First-principles data

We ran hybrid DFT (HSE06) on a substitutional antimony impurity at the tellurium site in AcCsTe2 [R-3m] (dopant: Sb, 7.14%) and found that its net spin moment of the cell is 1 μB and its largest spin moment on one atom is 0.559 μB. When a substitutional gallium impurity at the mercury site in ordered Mg0.75Hg0.25Te [P-43m] (substitution level 1/4) is calculated with DFT (PBEsol) (remark: doubtful), the net spin moment of the cell is 0.481 μB and the largest spin moment on one atom is 0.098 μB. We ran DFT (r2SCAN) on a neutral phosphorus-on-vanadium antisite (site 2 of 2) in VPO4F [P-1] (cell size N_atoms = 28) and found that its net spin moment of the cell is 4 μB and its largest spin moment on one atom is 1.202 μB. When a neutral sulfur vacancy defect (site 2 of 5) in V2TiHf2S10 [P-3m1] (cell size N_atoms = 45) is calculated with HSEsol, the net spin moment of the cell is 8 μB and the largest spin moment on one atom is 1.199 μB. When a substitutional tellurium impurity at the chlorine site (site 2 of 2) in NiCl2 [P6_3mc] (substitution level 1/16) is calculated with rVV10, the net spin moment of the cell is 15 μB and the largest spin moment on one atom is 1.487 μB. When Te substituting for Br in PtCl2Br2 [P-1] (1 in 14) is calculated with rMGGAC, the net spin moment of the cell is 0.994 μB and the largest spin moment on one atom is 0.521 μB. We ran BEEF-vdW on a substitutional iron impurity at the copper site in stannite-type ZnCu2GeSe4 (substitution level 1/8) (remark: doubtful: the moment doesn't fit the electron count, so bands are partly filled on this k-mesh) and found that its net spin moment of the cell is 3.368 μB and its largest spin moment on one atom is 2.943 μB. When Pd substituting for Mg in akimotoite (MgSiO3) [R-3] (1 in 8) is calculated with DFT (PBEsol), the net spin moment of the cell is 2 μB and the largest spin moment on one atom is 1.225 μB. When a neutral iodine self-interstitial in ordered In0.5Al0.5I2 [P2_1/m] (cell size N_atoms = 24) is calculated with rVV10, the net spin moment of the cell is 1 μB and the largest spin moment on one atom is 0.259 μB. We ran WC on Sn substituting for Nb (6-fold site) in Ba5Nb4O15 [P-3m1] (1 in 4) and found that its net spin moment of the cell is 0.937 μB and its largest spin moment on one atom is 0.172 μB. We ran DFT (r2SCAN) on a neutral S vacancy in Rb2Mn3S4 [Ibam] (36-atom cell) (remark: not the ground state) and found that its net spin moment of the cell is 60 μB and its largest spin moment on one atom is 4.476 μB. When a substitutional titanium impurity at the zinc site in kesterite-type ZnCu2GeS4 (substitution level 1/4) is calculated with DFT (PBEsol) (remark: doubtful: the moment doesn't fit the electron count, so bands are partly filled on this k-mesh), the net spin moment of the cell is 1.407 μB and the largest spin moment on one atom is 0.803 μB. We ran DFT-LDA on a substitutional nitrogen impurity at the oxygen site (site 2 of 4) in TiCaGe2O7 [C2] (substitution level 1/21) and found that its net spin moment of the cell is 1 μB and its largest spin moment on one atom is 0.892 μB. When Ag substituting for Mg in MgF2 [Pbcn] (1 in 8) is calculated with AM05, the net spin moment of the cell is 0.999 μB and the largest spin moment on one atom is 0.589 μB. We ran sX-LDA on a substitutional phosphorus impurity at the sulfur site (next to 1 Pd and 2 Sn) in SnPdS4 [C2/m] (substitution level 1/36) (remark: doubtful) and found that its net spin moment of the cell is 1 μB. When a neutral copper-on-antimony antisite in CuSbF6 [Fm-3m] (cell size N_atoms = 32) is calculated with hybrid DFT (HSE06), the net spin moment of the cell is 4 μB and the largest spin moment on one atom is 0.867 μB. We ran hybrid DFT (HSE06) on Sr substituting for Y (site 2 of 4) in Y4Sc3InN8 [Imm2] (1 in 8) (remark: doubtful) and found that its net spin moment of the cell is 0.500 μB and its largest spin moment on one atom is 0.087 μB. When a substitutional boron impurity at the carbon site in KC2N2I [C2/m] (substitution level 1/8) is calculated with optB86b-vdW, the net spin moment of the cell is 1 μB and the largest spin moment on one atom is 0.252 μB. When a neutral gallium vacancy defect in ordered Sc0.25In0.25Ga0.5N [C2/m] (cell size N_atoms = 32) is calculated with DFT-LDA (remark: doubtful: the moment doesn't fit the electron count, so bands are partly filled on this k-mesh), the net spin moment of the cell is 1.611 μB and the largest spin moment on one atom is 0.246 μB. When a substitutional germanium impurity at the arsenic site (6-fold site) in CuAs3O8 [C2/m] (substitution level 1/12) is calculated with r2SCAN+D3(BJ), the net spin moment of the cell is 1.074 μB and the largest spin moment on one atom is 0.252 μB. When a neutral titanium vacancy defect (site 1 of 2) in Pd12FeTi3 [P-6m2] (cell size N_atoms = 48) is calculated with DFT (r2SCAN) (remark: doubtful), the net spin moment of the cell is 12.64 μB. We ran DFT (PBEsol) on a substitutional vanadium impurity at the tungsten site (next to 5 S and 1 Te) in a sheet of ordered WS1.5Te0.5 (substitution level 1/12) and found that its net spin moment of the cell is 1 μB and its largest spin moment on one atom is 0.305 μB. When a substitutional hydrogen impurity at the oxygen site (site 1 of 3) in thortveitite-type Ca2As2O7 (substitution level 1/21) is calculated with DFT (r2SCAN), the net spin moment of the cell is 1 μB and the largest spin moment on one atom is 0.085 μB. We ran DFT (r2SCAN) on a substitutional ruthenium impurity at the aluminum site in chalcopyrite AlCuSe2 (substitution level 1/10) and found that its net spin moment of the cell is 1 μB and its largest spin moment on one atom is 0.732 μB. When a substitutional sodium impurity at the magnesium site (site 1 of 3) in ordered Mg0.75Zn0.25O [Cm] (substitution level 1/12) is calculated with MS0, the net spin moment of the cell is 0.999 μB and the largest spin moment on one atom is 0.262 μB. We ran r2SCAN+rVV10 on Sn substituting for As (site 1 of 5) in In7AlAs5Sb3 [Pm] (1 in 10) (remark: doubtful) and found that its net spin moment of the cell is 0.259 μB and its largest spin moment on one atom is 0.054 μB. We ran r2SCAN+D3(BJ) on a neutral vanadium vacancy defect in VTiO4 [Pmc2_1] (cell size N_atoms = 24) and found that its net spin moment of the cell is 1 μB and its largest spin moment on one atom is 0.769 μB. When a substitutional selenium impurity at the tellurium site (site 3 of 4) in VMo3Te8 [P-6m2] (substitution level 1/24) is calculated with DFT (r2SCAN), the net spin moment of the cell is 3 μB and the largest spin moment on one atom is 1.232 μB. When a substitutional molybdenum impurity at the niobium site in NbLaCa2O6 [Pc] (substitution level 1/4) is calculated with EV93, the net spin moment of the cell is 0.994 μB and the largest spin moment on one atom is 0.800 μB. We ran DFT-LDA on Se substituting for Ga in zinc-blende GaP [F-43m] (1 in 16) and found that its net spin moment of the cell is 1 μB and its largest spin moment on one atom is 0.422 μB. We ran BLYP on a substitutional selenium impurity at the bromine site in NaIBr2 [P6_3/mmc] (substitution level 1/16) and found that its net spin moment of the cell is 1.001 μB and its largest spin moment on one atom is 0.269 μB. We ran TASK on a neutral barium vacancy defect in In2BaO4 [Fd-3m] (cell size N_atoms = 28) and found that its net spin moment of the cell is 2 μB and its largest spin moment on one atom is 0.460 μB.